DFT results

Crystal	Space group	Functional	Remark	Formation energy [eV/atom]
WSe3	#113	rev-vdW-DF2	doubtful	0.09